| formula | method | remark | result |
|---|---|---|---|
| reaction Ti(CH3)Cl3* + Si* → Ti(CH3)Cl2* + SiCl* on Si-terminated C49-TiSi2(021) (axes a < c < b) | harmonic transition-state theory on RPBE//rev-vdW-DF2 | - | log10 of the forward rate constant in s⁻¹ at 200 °C, per site at unit coverages 6.0; log10 of the forward rate constant in s⁻¹ at 300 °C, per site at unit coverages 7.0; log10 of the forward rate constant in s⁻¹ at 400 °C, per site at unit coverages 7.7 |
| dissociation of adsorbed BCl<sub>2</sub> into adsorbed BCl and Cl on Rh(211) | harmonic transition-state theory on optB88-vdW//rev-vdW-DF2 | the same calculation in rev-vdW-DF2 missed its lab check on barriers | log10 k<sub>fwd</sub> (s⁻¹) at 200 °C 12.6; log10 k<sub>fwd</sub> (s⁻¹) at 300 °C 12.6; log10 k<sub>fwd</sub> (s⁻¹) at 400 °C 12.6; log10 of the reverse rate constant in s⁻¹ at 300 °C, per site at unit coverages 1.9 |
| reaction between surface-bound NH<sub>3</sub> and one iodine adatom that leaves NH<sub>2</sub> and HI adsorbed on the Si-terminated (10-11) face of hexagonal MoSi<sub>2</sub> | harmonic transition-state theory on optB88-vdW//rev-vdW-DF2 | the same calculation in rev-vdW-DF2 missed its lab check on barriers; the surface itself rearranges | log10 of the forward rate constant in s⁻¹ at 200 °C, per site at unit coverages -1.0; log10 of the forward rate constant in s⁻¹ at 300 °C, per site at unit coverages 1.4; log10 of the forward rate constant in s⁻¹ at 400 °C, per site at unit coverages 3.2 |
| the reaction COOH* → CO* + OH* on Mo(321) | harmonic transition-state theory on optB88-vdW//rev-vdW-DF2 | the same calculation in rev-vdW-DF2 missed its lab check on barriers | log10 k<sub>fwd</sub> (s⁻¹) at 200 °C 8.6; log10 k<sub>fwd</sub> (s⁻¹) at 300 °C 9.4; log10 k<sub>fwd</sub> (s⁻¹) at 400 °C 9.9; log10 of the reverse rate constant in s⁻¹ at 300 °C, per site at unit coverages -6.4 |
| decomposition of adsorbed CH<sub>3</sub>C to adsorbed CH<sub>3</sub> and adsorbed atomic carbon on Si-terminated NiSi<sub>2</sub>(111) | harmonic transition-state theory on optB88-vdW//rev-vdW-DF2 | the same calculation in rev-vdW-DF2 missed its lab check on barriers; a stray imaginary mode, so a lower structure may lie near | log10 k<sub>fwd</sub> (s⁻¹) at 200 °C -8.9; log10 k<sub>fwd</sub> (s⁻¹) at 300 °C -4.9; log10 k<sub>fwd</sub> (s⁻¹) at 400 °C -2.1; log10 of the reverse rate constant in s⁻¹ at 300 °C, per site at unit coverages -2.8 |
| Al(CH<sub>3</sub>)<sub>3</sub>F_ads → Al(CH<sub>3</sub>)<sub>3</sub>_ads + F_ads on aluminum-terminated Al<sub>3</sub>Ti(110) | harmonic transition-state theory on rev-vdW-DF2 | this method missed its lab check on barriers | log10 k<sub>fwd</sub> (s⁻¹) at 200 °C 4.2; log10 k<sub>fwd</sub> (s⁻¹) at 300 °C 5.7; log10 k<sub>fwd</sub> (s⁻¹) at 400 °C 6.6; log10 of the reverse rate constant in s⁻¹ at 300 °C, per site at unit coverages 7.3 |
| *Ir(CH<sub>2</sub>CHCH<sub>2</sub>)(CO)<sub>3</sub> + *O → *Ir(CO)<sub>3</sub> + *CH<sub>2</sub>CH(CH<sub>2</sub>)O on Ir(111) | harmonic transition-state theory on RPBE//rev-vdW-DF2 | a bond is so stretched that an adsorbate may be little more than its pieces; a ligand is bound by another atom than usual; the saddle is only one stage's, and another may be higher; the barrier may be far too high, as the path may not begin at the reactant's lowest pose; DFT didn't follow the whole path | log10 of the forward rate constant in s⁻¹ at 200 °C, per site at unit coverages -15.5; log10 of the forward rate constant in s⁻¹ at 300 °C, per site at unit coverages -10.6; log10 of the forward rate constant in s⁻¹ at 400 °C, per site at unit coverages -7.1 |
| cyclo[C(C(C)(CH<sub>3</sub>))CHCHC(CO)CHCH](ads) + O(ads) → cyclo[C(C(C)(CH<sub>2</sub>))CHCHC(CO)CHCH](ads) + OH(ads) on Ru(10-11) | harmonic transition-state theory on r2SCAN+rVV10//rev-vdW-DF2 | the same calculation in rev-vdW-DF2 missed its lab check on barriers | log10 of the forward rate constant in s⁻¹ at 200 °C, per site at unit coverages 0.6; log10 of the forward rate constant in s⁻¹ at 300 °C, per site at unit coverages 2.8; log10 of the forward rate constant in s⁻¹ at 400 °C, per site at unit coverages 4.3; log10 of the reverse rate constant in s⁻¹ at 300 °C, per site at unit coverages 3.7 |
| the reaction SiCl3F* → SiCl2F* + Cl* on Si-terminated Mo3Si(110) | harmonic transition-state theory on RPBE//rev-vdW-DF2 | DFT didn't follow the whole path; the reactant is unbound in this method, so this means little | log10 k<sub>fwd</sub> (s⁻¹) at 200 °C 6.0; log10 k<sub>fwd</sub> (s⁻¹) at 300 °C 7.0; log10 k<sub>fwd</sub> (s⁻¹) at 400 °C 7.8 |
| *C<sub>2</sub>H<sub>5</sub> + *O → *C<sub>2</sub>H<sub>4</sub> + *OH on Pt(111) | harmonic transition-state theory on r2SCAN+rVV10//rev-vdW-DF2 | the same calculation in rev-vdW-DF2 missed its lab check on barriers | log10 of the forward rate constant in s⁻¹ at 200 °C, per site at unit coverages 0.2; log10 of the forward rate constant in s⁻¹ at 300 °C, per site at unit coverages 2.2; log10 of the forward rate constant in s⁻¹ at 400 °C, per site at unit coverages 3.7; log10 of the reverse rate constant in s⁻¹ at 300 °C, per site at unit coverages 0.6 |
| formation of Ta(CH<sub>3</sub>OH)(CH<sub>3</sub>O)N* from Ta(CH<sub>3</sub>O)<sub>2</sub>(NH)* on the N-terminated (10-11) facet of ε-phase TaN | harmonic transition-state theory on r2SCAN+rVV10//rev-vdW-DF2 | the same calculation in rev-vdW-DF2 missed its lab check on barriers | log10 k<sub>fwd</sub> (s⁻¹) at 200 °C -7.3; log10 k<sub>fwd</sub> (s⁻¹) at 300 °C -3.8; log10 k<sub>fwd</sub> (s⁻¹) at 400 °C -1.4; log10(k_−1/s⁻¹), reverse step, T = 300 °C 8.8 |
| IrCl<sub>2</sub>_ads + H_ads → IrCl_ads + HCl_ads over IrSi(011) with Si termination (cell axes b < a < c) | harmonic transition-state theory on optB88-vdW//rev-vdW-DF2 | the same calculation in rev-vdW-DF2 missed its lab check on barriers | log10 of the forward rate constant in s⁻¹ at 200 °C, per site at unit coverages 2.8; log10 of the forward rate constant in s⁻¹ at 300 °C, per site at unit coverages 4.6; log10 of the forward rate constant in s⁻¹ at 400 °C, per site at unit coverages 6.0; log10 of the reverse rate constant in s⁻¹ at 300 °C, per site at unit coverages 9.6 |
| CNC(CH3)NC* → CNC(CH2)NC* + H* on Co(0001) | harmonic transition-state theory on r2SCAN+rVV10//rev-vdW-DF2 | the same calculation in rev-vdW-DF2 missed its lab check on barriers | log10 k<sub>fwd</sub> (s⁻¹) at 200 °C -3.1; log10 k<sub>fwd</sub> (s⁻¹) at 300 °C -0.5; log10 k<sub>fwd</sub> (s⁻¹) at 400 °C 1.3; log10 of the reverse rate constant in s⁻¹ at 300 °C, per site at unit coverages 4.2 |
| dissociation step HCp(ad) → Cp(ad) + H(ad) on the Co/Si termination of CoSi<sub>2</sub>(110) | harmonic transition-state theory on RPBE//rev-vdW-DF2 | - | log10 k<sub>fwd</sub> (s⁻¹) at 200 °C 2.3; log10 k<sub>fwd</sub> (s⁻¹) at 300 °C 4.2; log10 k<sub>fwd</sub> (s⁻¹) at 400 °C 5.4; log10 of the reverse rate constant in s⁻¹ at 300 °C, per site at unit coverages 6.3; log10 of the probability of reaction per surface impingement from the gas at 300 °C -11.4 |
| the reaction AlH(N(CH3)2)* → Al(N(CH3)2)* + H* on Al-terminated RuAl(100) | harmonic transition-state theory on RPBE//rev-vdW-DF2 | - | log10 k<sub>fwd</sub> (s⁻¹) at 200 °C 3.4; log10 k<sub>fwd</sub> (s⁻¹) at 300 °C 5.1; log10 k<sub>fwd</sub> (s⁻¹) at 400 °C 6.4; log10 of the reverse rate constant in s⁻¹ at 300 °C, per site at unit coverages 8.9 |
| scission of NH<sub>2</sub>* into NH* and H* on γ-TiAl(110) terminated by Al | harmonic transition-state theory on rev-vdW-DF2 | this method missed its lab check on barriers | log10 k<sub>fwd</sub> (s⁻¹) at 200 °C 5.0; log10 k<sub>fwd</sub> (s⁻¹) at 300 °C 6.4; log10 k<sub>fwd</sub> (s⁻¹) at 400 °C 7.4; log10 of the reverse rate constant in s⁻¹ at 300 °C, per site at unit coverages -0.4 |
| the reaction SiIOCH(CH2N(CH3)2)(CH3)* → SiOCH(CH2N(CH3)2)(CH3)* + I* on Ni/Si-terminated NiSi(111) | harmonic transition-state theory on rev-vdW-DF2 | this method missed its lab check on barriers | log10 k<sub>fwd</sub> (s⁻¹) at 200 °C 12.1; log10 k<sub>fwd</sub> (s⁻¹) at 300 °C 12.1; log10 k<sub>fwd</sub> (s⁻¹) at 400 °C 12.1; log10 of the reverse rate constant in s⁻¹ at 300 °C, per site at unit coverages 3.0 |
| *(CH<sub>3</sub>)<sub>3</sub>CN + *O → *CH<sub>3</sub>C(CH<sub>2</sub>)(CH<sub>3</sub>)N + *OH on W(110) | harmonic transition-state theory on optB88-vdW//rev-vdW-DF2 | the same calculation in rev-vdW-DF2 missed its lab check on barriers | log10 of the forward rate constant in s⁻¹ at 200 °C, per site at unit coverages -4.7; log10 of the forward rate constant in s⁻¹ at 300 °C, per site at unit coverages -1.7; log10 of the forward rate constant in s⁻¹ at 400 °C, per site at unit coverages 0.3; log10 of the reverse rate constant in s⁻¹ at 300 °C, per site at unit coverages 8.1 |
| bond scission in SiCl<sub>2</sub>N(CH<sub>3</sub>)<sub>2</sub>* yielding SiClN(CH<sub>3</sub>)<sub>2</sub>* + Cl* on Si-terminated TiSi(210) (axes chosen so that b < c < a) | harmonic transition-state theory on r2SCAN+rVV10//rev-vdW-DF2 | the same calculation in rev-vdW-DF2 missed its lab check on barriers | log10 k<sub>fwd</sub> (s⁻¹) at 200 °C 12.1; log10 k<sub>fwd</sub> (s⁻¹) at 300 °C 12.2; log10 k<sub>fwd</sub> (s⁻¹) at 400 °C 12.3; log10 of the reverse rate constant in s⁻¹ at 300 °C, per site at unit coverages 10.1 |
| AlH<sub>2</sub>(CH<sub>2</sub>CHCH<sub>2</sub>)* dissociation into AlH<sub>2</sub>* and CH<sub>2</sub>CHCH<sub>2</sub>* on the Al/Ni-terminated NiAl(110) surface | harmonic transition-state theory on RPBE//rev-vdW-DF2 | - | log10 k<sub>fwd</sub> (s⁻¹) at 200 °C 2.3; log10 k<sub>fwd</sub> (s⁻¹) at 300 °C 4.0; log10 k<sub>fwd</sub> (s⁻¹) at 400 °C 5.2; log10 of the reverse rate constant in s⁻¹ at 300 °C, per site at unit coverages 8.4; log10 of the probability of reaction per surface impingement from the gas at 300 °C -2.9 |
| the reaction CH3CHCH2* → CH2CHCH2* + H* on Ni(111) | harmonic transition-state theory on rev-vdW-DF2 | this method missed its lab check on barriers | log10 k<sub>fwd</sub> (s⁻¹) at 200 °C 9.1; log10 k<sub>fwd</sub> (s⁻¹) at 300 °C 9.8; log10 k<sub>fwd</sub> (s⁻¹) at 400 °C 10.3; log10 of the reverse rate constant in s⁻¹ at 300 °C, per site at unit coverages 6.8; log10 of the probability of reaction per surface impingement from the gas at 300 °C 0.0 |
| decomposition of adsorbed Al(CH<sub>3</sub>)<sub>3</sub> to adsorbed Al(CH<sub>3</sub>)<sub>2</sub> and adsorbed CH<sub>3</sub> on Al-terminated θ-CuAl<sub>2</sub>(001) | harmonic transition-state theory on optB88-vdW//rev-vdW-DF2 | the same calculation in rev-vdW-DF2 missed its lab check on barriers | log10 k<sub>fwd</sub> (s⁻¹) at 200 °C 9.0; log10 k<sub>fwd</sub> (s⁻¹) at 300 °C 9.4; log10 k<sub>fwd</sub> (s⁻¹) at 400 °C 9.7; log10 of the reverse rate constant in s⁻¹ at 300 °C, per site at unit coverages 9.4; log10 of the probability of reaction per surface impingement from the gas at 300 °C -0.1 |
| the reaction SiCl3CH3* → SiCl2CH3* + Cl* on Co/Si-terminated CoSi(100) | harmonic transition-state theory on optB88-vdW//rev-vdW-DF2 | the same calculation in rev-vdW-DF2 missed its lab check on barriers; an adsorbed state has a lower form, perhaps behind a barrier; DFT didn't follow the whole path | log10 k<sub>fwd</sub> (s⁻¹) at 200 °C 8.7; log10 k<sub>fwd</sub> (s⁻¹) at 300 °C 9.4; log10 k<sub>fwd</sub> (s⁻¹) at 400 °C 9.8 |
| the reaction SiHCH3* → SiCH3* + H* on Si-terminated PtSi(011) (axes b < a < c) | harmonic transition-state theory on rev-vdW-DF2 | this method missed its lab check on barriers | log10 k<sub>fwd</sub> (s⁻¹) at 200 °C 9.0; log10 k<sub>fwd</sub> (s⁻¹) at 300 °C 9.7; log10 k<sub>fwd</sub> (s⁻¹) at 400 °C 10.1; log10 of the reverse rate constant in s⁻¹ at 300 °C, per site at unit coverages 5.6 |